Simulation summary

crystal; space group; case; method; remark; result
VMn2Al; P42/mmc, no. 131; -; PBEsol; doubtful: it includes the strain energy of another functional's geometry; energy relative to the Fm-3m order 33.76 meV/atom
TaNbC2; Pmm2, no. 25; -; LDA; -; "density of states within about 0.2 eV of the Fermi level 0.778 states/eV per atom; mean Fermi velocity 3.618 10⁵ m/s"
zirconium nitride bromide; -; two-dimensional structure; PBEsol; -; ionization potential 6.25 eV
alpha-Sr2VO4; -; +0.75% (110) biaxial strain; r2SCAN; -; "density of states within about 0.2 eV of the Fermi level 0.278 states/eV per atom; spin polarisation near the Fermi level 97.83 %; largest spin moment on one atom 1.002 μB; energy relative to the unstrained cell 1.142 meV/atom; mean in-plane stress, positive in tension 2.072 GPa"